Formula  Symmetry  System  Theory  Result
Cu  Fm-3m  Zr-N pair (Zr on Cu's site and interstitial N), 108-site supercell  r2SCAN  d(Zr–N) in the lowest-energy structure found 1.99 Å
gaseous Zr(NMe2)(OH)2⁺  -  singlet, cation of: (dimethylamido)dihydroxozirconium  ωB97X-D3(BJ)  internuclear separation R(Zr–N) 1.958 Å; zirconium–oxygen distance (centre to ligand) 1.893 Å; θ_N-Zr-O 111 degrees; O–Zr–O interatomic angle 125 degrees